Simulation summary

Crystal  Symmetry  Case  Theory  Remark  Result
HfF4(100)  -  ligand transfer F* + HCOOH → HCOO* + HF, which hands HCOO to a top Hf atom (originally bonded to 6 F), 1.52 nm² cell  r2SCAN+rVV10  not checked against measurements  E_ads before reaction (negative = bound) -1.72 eV; reaction energy from the separated reactants to the adsorbed products, before desorption -1.19 eV; energy change of reaction at infinite separation of reactants and products, using the lowest-energy form of the surface found -0.53 eV
diamond cubic Si  Fd-3m  Sb on Si's site next to Se on Si's site, charge 0, spin 1/2, about C3v symmetry, nucleus: Si with 3 Si at 2.33 to 2.34 Å and 1 Se at 2.42 Å, with the most spin, mean of 3 alike  r2SCAN on HSE06 geometries  probably depends on the cell's size; the isotropic part lacks core polarization  isotropic ²⁹Si hyperfine parameter A_iso -29.9 MHz; ²⁹Si anisotropic HFCC A_aniso (A∥ = A_iso + 2A_aniso) -11.6 MHz
bare non-crystalline Al₂O₃  -  one impact of a neutral 25 eV Ar atom, along the normal, targeting a point 0.1 Å from the highest Al, on a line 0.10 Å from Al 0.5 Å below the top and 1.69 Å from O at the top, slab at 0 K, depths under the host's highest atom (negative = above)  r2SCAN molecular dynamics  one trajectory, not a mean; a learned potential made the glass  change in potential energy ΔU at t = 56 fs 11.22 eV; change in potential energy ΔU at t = 81.4 fs 12.54 eV; change in potential energy ΔU at t = 106.4 fs 13.12 eV; change in potential energy ΔU at t = 131.2 fs 12.95 eV; change in potential energy ΔU at t = 174.1 fs 11.16 eV
second transition state in the aqueous cleavage of the Si-N bond of Si(NHSiH3)2(NH2)-NHSiH3 (a cluster model of silicon nitride) by HO2⁻ (keeping its O-O bond)  -  3 further explicit waters, etchant at 1 mol/L, associative path; at this point: H transfer  ωB97M-V/SMD//B3LYP-D4  -  Wiberg bond index of the Si–N bond to the leaving group 0.47; IAO partial charge of the central Si 1.67 e; leaving N atom charge (IAO) -1.07 e
perovskite CaTiO3 with 2 Nd for Ca and 2 Al for Ti in 8 formula units  -  one quasi-random cell, stress-free  GGA-PBEsol  not checked against measurements; the perovskite cell's tilts and polarity may come from its cation order  ΔE vs. 0.75 CaTiO₃ (perovskite) + 0.25 NdAlO₃ (perovskite) 36.5 meV per formula unit
niobium trialuminide  I4/mmm, #139  bound B–vacancy pair, with the vacancy on the Al site,, most stable Al vacancy site, B with 4 Nb and 8 Al neighbors  r2SCAN meta-GGA  not checked against measurements  E_b of interstitial B to the vacancy (no ZPE, E_b > 0 for attraction) 2.16 eV; ZPE-corrected binding energy of interstitial boron to the vacancy (positive for attraction) 2.24 eV
chromium disilicide  P6₂22, #180  C40 phase, under uniaxial tensile stress along [101̄0]  r2SCAN meta-GGA  -  σ_true (tension, ε = 1%) 3.98 GPa; σ_true (tension, ε = 2.5%) 9.25 GPa; σ_true (tension, ε = 5%) 16.2 GPa; σ_true (tension, ε = 7.5%) 21.3 GPa; σ_true (tension, ε = 10%) 24.7 GPa; σ_true (tension, ε = 12.5%) 26.7 GPa
a bilayer of BiTeCl (Te-Bi-Cl from the bottom) on BiTeCl (Cl-Bi-Te from the bottom) in AcB CbA stacking  -  sites lettered from the bottom, anions in capitals  optB86b-vdW  not checked against measurements; sensitive to the choice of valence shells  van der Waals gap (distance between facing atomic planes) 3.263 angstrom